First-principles data

## VMoNi4 (Pmmm), 1 + 1 superlattice
LDA results
DOS within ~0.4 eV of E_F: 0.803 states/eV per atom

## MnP-type ZrTe (Pnma)
HSE06 results
remark: doubtful: it includes the strain energy of another functional's geometry
E_form: -1.0 eV per atom

## La2ScGaC (P4/mmm)
PBEsol results
DOS within ~0.4 eV of E_F: 0.699 states/eV per atom

## TaSe2, sheet, two layers, parallel, Se over a deeper Se
r2SCAN+rVV10 results
workfunction: 4.8 eV

## Hf2CuPd (P21/m), 4 + 4 superlattice
PBEsol results
E_form: -0.4 eV per atom

## GdCu2 (Imma)
MS-PBEl results
DOS within ~0.4 eV of E_F: 0.638 states/eV per atom
spin polarization around the Fermi energy: 7.18 %
largest on-site spin moment: 6.952 μ_B

## LaBrClI (Pm), 1 + 1 superlattice
PBEsol results
calculated E_gap: 2.6 eV

## Ir2Pb3 (P-3m1)
HISS+SOC results
calculated E_gap: 0.0 eV

## HfPtCo2Ni2 (Imm2), 1 + 1 superlattice
PBEsol results
DOS within ~0.4 eV of E_F: 1.249 states/eV per atom
spin polarization around the Fermi energy: -50.98 %
largest on-site spin moment: 1.305 μ_B

## rhombohedral WS2
optB88-vdW results
remark: doubtful: it includes the strain energy of another functional's geometry
E_form: -1.0 eV per atom
expt.: WS2 (C7, P63/mmc): formation enthalpy = -259.4 kJ/mol, or -0.8962 eV/atom (298.15 K)

## Pd5Pt5Ru2 (Pmma), 2 + 2 superlattice
GAM results
E_form: 0.1 eV per atom

## CrC (P63/mmc)
r2SCAN results
DOS within ~0.4 eV of E_F: 0.550 states/eV per atom